Calculated properties

Formula; System; Functional; Remark; Result
adsorbate-free monoclinic HfO₂(001) surface; ordered monolayer of the alcohol C18H38O (R-OH → RO* + H*, R = octadecyl, H* on a surface anion); optB88-vdW on rev-vdW-DF2 geometries; "not checked against measurements; a small difference, which magnifies errors"; differential reaction energy per molecule from 2.53 to 3.79 molecules/nm² (negative = favorable) -4.2 eV
bare Cu(111) surface; ordered monolayer of the sulfonic acid C12H26O3S (R-SO3H → RSO3* + ½ H2, R = dodecyl); BEEF-vdW on rev-vdW-DF2 geometries; "not checked against measurements; a small difference, which magnifies errors"; "differential reaction energy per molecule from 3.64 to 4.55 molecules/nm² (negative = favorable) -2.1 eV; differential reaction energy per molecule from 4.55 to 5.21 molecules/nm² (negative = favorable) 0.7 eV"
bare Mo(110) surface; ordered monolayer of the phosphonic acid C11H25O3P (R-PO(OH)2 → RPO3H* + ½ H2, R = undecyl); BEEF-vdW on rev-vdW-DF2 geometries; "not checked against measurements; a small difference, which magnifies errors"; "differential reaction energy per molecule from 3.58 to 4.09 molecules/nm² (negative = favorable) -4.4 eV; differential reaction energy per molecule from 4.09 to 4.77 molecules/nm² (negative = favorable) -3.5 eV"
a-SiO₂ (4.1 OH/nm²); inhibitor layer of hexafluoroacetylacetone (enol) (bound by Hhfac + OH* → C5HO2F6* + H2O), surface cell area 1.45 nm²; r2SCAN+rVV10; "this method missed its lab check on layers' densities and losses; one patch of a glass that a learned potential made; the slab has a lower form; this layer may not form"; "stepwise reaction energy per added molecule for a coverage increase from 0 to 0.7 molecules/nm² 0.00 eV; stepwise reaction energy per added molecule for a coverage increase from 0.7 to 1.4 molecules/nm² 0.34 eV; stepwise reaction energy per added molecule for a coverage increase from 1.4 to 2.1 molecules/nm² 0.12 eV"
amorphous Al2O3 with 7.2 OH per nm²; inhibitor layer of 1-hexyne (bound by BuCCH + H* → C6H11*), 1.11 nm² cell; ωB97M-V//r2SCAN+rVV10; "r2SCAN+rVV10 missed its lab check on layers' densities and losses; one patch of a glass that a learned potential made; sensitive to the site; the slab has a lower form; this layer may not form"; "stepwise reaction energy per added molecule for a coverage increase from 0 to 0.9 molecules/nm² -2.01 eV; stepwise reaction energy per added molecule for a coverage increase from 0.9 to 1.8 molecules/nm² -1.96 eV; stepwise reaction energy per added molecule for a coverage increase from 1.8 to 2.7 molecules/nm² -1.72 eV; stepwise reaction energy per added molecule for a coverage increase from 2.7 to 3.6 molecules/nm² -1.75 eV; stepwise reaction energy per added molecule for a coverage increase from 3.6 to 4.5 molecules/nm² -1.42 eV"
clean W(110) surface; inhibitor layer of butanoic acid (bound by nPrCOOH → C4H7O* + O* + ½ H2), surface cell area 1.48 nm²; rev-vdW-DF2//r2SCAN+rVV10; "r2SCAN+rVV10 missed its lab check on layers' densities and losses; the first product reacted further"; "stepwise reaction energy per added molecule for a coverage increase from 0 to 0.7 molecules/nm² -3.80 eV; stepwise reaction energy per added molecule for a coverage increase from 0.7 to 1.3 molecules/nm² -4.00 eV; stepwise reaction energy per added molecule for a coverage increase from 1.3 to 2 molecules/nm² -3.97 eV; stepwise reaction energy per added molecule for a coverage increase from 2 to 2.7 molecules/nm² -3.55 eV; stepwise reaction energy per added molecule for a coverage increase from 2.7 to 3.4 molecules/nm² -2.55 eV; stepwise reaction energy per added molecule for a coverage increase from 3.4 to 4 molecules/nm² -2.52 eV"